Simulation summary

Crystal; Space group; Case; Theory; Result
tetragonal ordered ZnTe0.8S0.2; I-4, no. 82; temperature: 600, bands: hse06, carriers: electrons, doping: 19; perturbation theory (r²SCAN); electronic permittivity, as AMSET was given it 7.5
Tc3Tl2S2; C2/m; -; r²SCAN+rVV10; "density 9.51 g/cm³; energy above competing phases 315 meV/atom; cohesive energy 4.43 eV/atom; states at Fermi level 0.53 per eV per atom"
orthorhombic Bi2Ca; Cmcm, no. 63; -; r2SCAN meta-GGA; bulk modulus 40 GPa
monoclinic ordered Hf0.5Zr2.5N2; C2/m, no. 12; -; the Boltzmann equation for a metal (r²SCAN, scaled by Ziman's formula, with PBEsol's spin-orbit correction); phonon-limited resistivity at 77 K by Ziman's formula in r2SCAN, with any correction for spin-orbit coupling 6.51 μΩ cm